HfGeO4(112) (I41/a)/PbSe(110) (Fm-3m) by r2SCAN+rVV10 → work of separation 0.88 J/m², shortest distance across 2.33 Å, interface dipole 1.23 eV